* reaction Al(C2H5)(Cp)* → Al(Cp)* + C2H5* on Al/Cu-terminated θ-CuAl2(101): harmonic transition-state theory on optB88-vdW//rev-vdW-DF2 (remark: the same calculation in rev-vdW-DF2 missed its lab check on barriers) log10 k_fwd (s⁻¹) at 200 °C 6.2, log10 k_fwd (s⁻¹) at 300 °C 7.3, log10 k_fwd (s⁻¹) at 400 °C 8.0, log10 k_b (s⁻¹ per site, unit coverages) at 300 °C 6.2
* an O vacancy near the interface of amorphous Al2O3 on SnO(001), 2.6 Å into the amorphous Al2O3 from interface 2, at a site bonded to 3 Al: r2SCAN+rVV10 (remark: one site in one model; a lower structure may be missing; the same calculation in HSE06 missed its lab check) spacing of the (q/q−1) and (q+1/q) charge transition levels, U_eff = ε(q/q−1) − ε(q+1/q), at q = +1 -0.59 eV